First-principles data

Al1 Ga1 Mn1 Te4 (P1̄, #2) by r2SCAN+rVV10 => theoretical density 4.91 g/cm3, E_compound − E_competing phases 72 meV atom⁻¹, E_coh 3.32 eV/atom